Simulation summary

compound & case & theory & remark & binding energy (positive if bound) relative to interstitial H 4.9 Å into the amorphous In$_{2}$O$_{3}$, Fermi level at the VBM of amorphous In$_{2}$O$_{3}$ [eV] & hydrogen binding energy with respect to interstitial H 4.9 Å into amorphous In$_{2}$O$_{3}$ (positive = bound), Fermi level in the middle of the amorphous In$_{2}$O$_{3}$ band gap [eV] & E$_{bind}$ (> 0 if bound) relative to interstitial H 4.9 Å into amorphous In$_{2}$O$_{3}$, E$_{F}$ at CBM (a-In$_{2}$O$_{3}$) [eV] \\
\hline
substitutional Al on an In site with added H near the amorphous HfO$_{2}$/amorphous In$_{2}$O$_{3}$ interface & in the amorphous In$_{2}$O$_{3}$, 6.7 Å away from interface 1 & r2SCAN & one site in one model; not checked against measurements & -0.33 & -0.33 & -0.33 \\